Simulation summary

At the r2SCAN level, the (210) facet of Al<sub>8</sub>PaLaC<sub>8</sub> [No. 2] shows an adsorption energy of intact CH<sub>4</sub> (r²SCAN) of -0.17 eV.

According to r2SCAN, the (0001) facet of Sc<sub>5</sub>Si<sub>3</sub> [No. 193] has an adsorption energy of intact CH<sub>4</sub> (r²SCAN) of -0.36 eV.

According to r2SCAN, the (001) facet of Zn<sub>21</sub>Ir<sub>14</sub>Ru<sub>15</sub>Mo<sub>10</sub> [No. 12] has an adsorption energy of intact CH<sub>4</sub> (r²SCAN) of -0.12 eV.

At the r2SCAN level, the (0001) facet of ThLi<sub>8</sub>O<sub>6</sub> [No. 148] shows an adsorption energy of intact CH<sub>4</sub> (r²SCAN) of -0.09 eV.

At the r2SCAN level, the (10-11) facet of Zn<sub>3</sub>Pd<sub>3</sub>RhLi [No. 166] shows an adsorption energy of intact CH<sub>4</sub> (r²SCAN) of -0.15 eV.

According to r2SCAN, the (112) facet of VNdO<sub>3</sub> [No. 62] has an adsorption energy of intact CH<sub>4</sub> (r²SCAN) of -0.21 eV.

At the r2SCAN level, the (110) facet of Ta<sub>2</sub>MgO<sub>6</sub> [No. 136] shows an adsorption energy of intact CH<sub>4</sub> (r²SCAN) of -0.30 eV.

According to r2SCAN, the (110) surface of Y2NiRu [Fm-3m] has an adsorption energy of intact CH<sub>4</sub> (r²SCAN) of -0.13 eV.

At the r2SCAN level, the (112) facet of PtThSi [No. 109] shows an adsorption energy of intact CH<sub>4</sub> (r²SCAN) of -0.21 eV.

According to r2SCAN, the (001) surface of HfZr4N6 [Cmcm] has an adsorption energy of intact CH<sub>4</sub> (r²SCAN) of -0.23 eV.

According to r2SCAN, the (101) facet of SnNiYb [No. 62] has an adsorption energy of intact CH<sub>4</sub> (r²SCAN) of -0.25 eV.

According to r2SCAN, the (10-10) facet of TiZn<sub>2</sub>ON<sub>2</sub> [No. 186] has an adsorption energy of intact CH<sub>4</sub> (r²SCAN) of -0.50 eV.